crystal & space group & functional & enthalpy of formation [eV per atom] \\
\hline
AlPd6Mg & P4/mmm & hybrid DFT (HSE06) & -0.66 \\
NbHf2LuO8 & I-4m2 & DFT-PBEsol & -3.03 \\